Relaxed structures from a DFT study of the aqueous cleavage of the Si-O bond of Si(OH)F2-OSiH3 (a cluster model of SiO2) by H2F3⁻; 3 further explicit waters

They can include metastable forms and fragments. Learned potentials proposed many of the starting structures.

An intermediate (5 F, 12 H, 5 O and 2 Si atoms, charge -1, singlet), relaxed in B3LYP-D4 in a continuum of water:
24
pbc="F F F"
O -0.165 1.673 0.315
Si 0.767 0.876 1.441
F 2.122 1.792 0.96
F 0.922 1.472 2.96
O 1.523 -0.551 1.065
Si 2.937 -0.964 0.331
F -0.608 -0.024 2
F -3.576 -1.115 -0.291
F 0.128 -1.545 -1.94
O 0.382 0.838 -2.173
O -2.875 1.497 0.229
O -1.398 -1.937 0.271
H -1.145 1.529 0.341
H 3.079 -0.32 -0.996
H 4.102 -0.599 1.175
H 2.92 -2.436 0.154
H -0.81 -1.831 -0.512
H 0.208 1.233 -1.273
H 1.301 1.066 -2.388
H 0.259 -0.53 -2.048
H -3.203 0.602 -0.004
H -3.174 2.069 -0.494
H -1.059 -1.299 0.941
H -2.637 -1.495 -0.063

The reactants' complex (5 F, 12 H, 5 O and 2 Si atoms, charge -1, singlet), relaxed in B3LYP-D4 in a continuum of water:
24
pbc="F F F"
O 0.216 1.747 1.042
Si -1.13 1.996 0.23
F -2.363 1.474 1.111
F -1.428 3.565 0.06
O -1.18 1.328 -1.217
Si -1.77 0.581 -2.564
F 2.305 1.667 -0.095
F 2.429 -1.587 2.154
F 0.449 -1.635 -1.349
O 2.491 -0.837 -0.449
O 0.292 -0.597 2.485
O -1.296 -1.805 0.7
H 1.176 1.732 0.525
H -2.411 -0.697 -2.185
H -0.649 0.355 -3.499
H -2.774 1.473 -3.192
H -1.489 -2.742 0.85
H 1.373 -1.264 -0.942
H 2.563 -1.185 0.47
H 2.446 0.167 -0.341
H -0.335 -1.11 1.899
H 1.478 -1.143 2.322
H 0.311 0.302 2.072
H -0.703 -1.786 -0.087
